First-principles data

1. rhombohedral SnInNi2O6 (R3): r2SCAN+U Ni-projected spin moment magnitude from a calculation with spin-orbit coupling 1.46 Bohr magnetons, net spin magnetisation including spin-orbit coupling 3.00 μB per formula unit
2. monoclinic NpNa2Cs3S6 (C2/m): HSE06 hybrid DFT computed direct band gap 1.75 eV, computed Eg (with SOC) 1.41 eV, computed minimum direct band gap with spin-orbit coupling 1.41 eV
3. tetragonal RhLaH2 (P4/mmm): r2SCAN meta-GGA avg. Bader charge (La) 1.56 e, avg. Bader charge (Rh) -0.80 e, avg. Bader charge (H) -0.38 e
4. MgCdIn2Cl6 (P4mm): r2SCAN+rVV10 shifted to the HSE06 gap zero-frequency electronic refractive index 1.98, clamped-ion dielectric permittivity ε(∞) 3.92, real refractive index (589 nm) 2.05, long-wavelength birefringence 0.002, Δn at 589 nm 0.002, Abbe coefficient 21
5. rhombohedral AlCuP2S6 (R3): r2SCAN+rVV10 energy spacing of the two uppermost valence bands 0.00 eV
6. tetragonal NiRbP (P4/nmm): r2SCAN+rVV10 atomic volume 27.5 Å³ per atom
7. cubic Zn4Pt (Im-3m): r2SCAN meta-GGA principal EFG component Vzz at the Pt site 0.00 ×10²¹ V/m², principal EFG component Vzz at the Zn site -16.0 ×10²¹ V/m², Zn-site field-gradient asymmetry parameter 0.00, magnitude of the Zn quadrupole coupling constant 47.2 MHz, highest Zn NQR frequency 14.2 MHz
8. monoclinic YSO5H (P21/c): r2SCAN meta-GGA heat of formation -2.29 eV/atom
9. orthorhombic Au2PdLa5 (Pbam): r2SCAN meta-GGA Fermi-level density of states g(EF) in the presence of SOC 1.06 per eV per atom
10. tetragonal BiAsO4 (I41/amd): HSE06 hybrid DFT computed Eg 4.86 eV
11. orthorhombic CuLaBaSi3 (Fmmm): r2SCAN meta-GGA number of 5p electrons per barium atom in filled states 6.0, barycentre of the filled part of the Ba 5p band referenced to the Fermi energy -13.17 eV, number of 5d electrons per lanthanum atom in filled states 2.2, barycentre of the filled part of the La 5d band referenced to the Fermi energy -2.02 eV, number of 4f electrons per lanthanum atom in filled states 0.1, barycentre of the filled part of the La 4f band referenced to the Fermi energy -1.85 eV
12. rhombohedral Pt3MnTe8 (R-3m): r2SCAN+rVV10 Pt–Te nearest-neighbor distance 2.68 angstrom, Mn–Te nearest-neighbor distance 2.73 angstrom